DFT results

CoPd in Pmma, at 20 gigapascals by PBEsol+SOC → calculated band gap 0.00 eV [experiment: Pd0.5Co0.5 (alloy) at ambient pressure: band gap = 0 eV (metallic, no gap)]
krypton (Kr) in Fm-3m by DD-r2SCANH → calculated band gap 12.18 eV [experiment: Kr (solid, Fm-3m): band gap = 11.7 eV]